Computed values

Sc4AsTe4 (I4/m, tetragonal) was studied in MACE-MPA-0 (machine-learned potential), where its volume equals 27.2 Å³/atom. Within HSE06 hybrid DFT, Ba4N2S (Fd-3m, cubic) is found to have a volume of 31.1 Å³/atom. Cr2MoAu12 (I4/m) was studied in DFT-LDA, where its N(E) within ~0.4 eV of EF equals 0.608 states/eV per atom, its spin polarization near the Fermi level equals 46.15 % and its maximum atom-resolved spin moment equals 3.500 μ_B. NiPt intermetallic (Pmma, orthorhombic) was studied in r2SCAN meta-GGA, where its lattice parameter along the a axis equals 4.312 angstrom, its lattice constant b equals 2.736 angstrom, its length of lattice vector c equals 4.467 angstrom, its density equals 15.99 g/cm3, its nearest-neighbor distance averaged over all atoms equals 2.595 angstrom and its smallest first-neighbour distance of platinum equals 2.595 angstrom. Within r2SCAN+D3(BJ), Ti2GaN (P63/mmc) (+2.25% uniaxial strain along [0001], other dimensions held) is found to have a computed band gap of 0.00 eV. Zn2HgSe2Te (Cm) was studied in GGA-PBEsol, where its incompressibility equals 56 GPa. Within DFT-LDA, a sheet of SnInBiTe4 (remark: doubtful) is found to have a VBM depth below vacuum of 5.29 eV. Within GGA-PBEsol, MnAu2In intermetallic (Pmmm, orthorhombic) is found to have a net magnetization of 0.00 μ_B/atom.